At the r²SCAN level, As substituting for Si at the Σ19 (331)[1-10] symmetric tilt grain boundary in diamond-cubic Si (most stable site, charge 0, one solute atom per 0.97 nm²) (remark: a carrier is delocalized, so it depends on the cell's size) shows a distance from the As solute to the nearest Si atom of 2.35 Å, an atoms-in-molecules (AIM) charge of the As solute atom of -1.30 e and a volume of the Voronoi polyhedron around the As solute of 20.2 Å³. According to r²SCAN, As substituting for Si at the coincidence interface of tetragonal MoSi2(110) with Si-terminated 3C-SiC(111) (preferred site, area per solute 0.71 nm², surface cell ratio 4:9, relative rotation 0.1°, residual SiC strain -2% / -2.3%) (remark: an idealized interface, with no sites tried inside the SiC) has a distance from the As solute to the nearest Si atom of 2.34 Å, a distance from the As solute to the nearest Mo atom of 2.61 Å, an atoms-in-molecules (AIM) charge of the As solute atom of -0.79 e and a volume of the Voronoi polyhedron around the As solute of 15.0 Å³.